{"formula": "bare Ni(111)", "case": "ordered monolayer of the thiol C11H24S (R-SH → RS* + ½ H2, R = undecyl), 5.5 molecules per nm², 2 per cell", "xc": "optB88-vdW on rev-vdW-DF2 geometries", "remark": "not checked against measurements; uncertain by about 0.2 μB", "change in spin moment of the ferromagnetic slab upon adsorption [μB per molecule]": -0.3}